## Ca4GaSn3 [Pmm2]
r²SCAN+rVV10 results
formation energy from the elements: -0.7 eV/atom

## RhBe2 [Fddd]
r2SCAN meta-GGA results
formation energy from the elements: -0.5 eV/atom